First-principles data

Crystal  Case  Functional  Remark  Result
α-Al2O3 (0001) (hydroxylated, bridging OH: 15.3 nm⁻²)  F atom (bonded to Ti; one of 2 alike) of intact adsorbed TiF4, coverage = 0.73/nm2  r2SCAN ΔSCF on r2SCAN+rVV10 geometries  not checked against measurements  F 1s XPS chemical shift referenced to the F atom bonded to Ti in the free TiF4 molecule -3.34 eV; F 1s binding-energy shift excluding final-state relaxation, relative to F bound to Ti in gaseous TiF4 -2.12 eV; F 1s core-level shift minus its initial-state part, relative to F bonded to Ti in gas-phase TiF4 -1.22 eV
amorphous SiO2 after drying, with 1.4 free OH/nm² and exposed, strained Si centers  F atom (bonded to Si of the surface) of reacted XeF2 (split into FXe (on O) and F (on Si)), coverage = 0.69/nm2  r2SCAN ΔSCF on r2SCAN+rVV10 geometries  not checked against measurements; one small patch, and a learned potential made the glass; the surface is metastable, as it has a lower form; other products may be lower  F 1s XPS chemical shift referenced to the F atom bonded to Xe in the free XeF2 molecule 1.45 eV; F 1s binding-energy shift excluding final-state relaxation, relative to F bound to Xe in gaseous XeF2 0.81 eV; F 1s core-level shift minus its initial-state part, relative to F bonded to Xe in gas-phase XeF2 0.64 eV